Simulation summary

I2Br [#5], uniaxial [010] strain of +3% by r²SCAN+D3(BJ) -> volume 40.9 Å³/atom
SrMgAu5 [#119] by r2SCAN meta-GGA -> volume 20.2 Å³/atom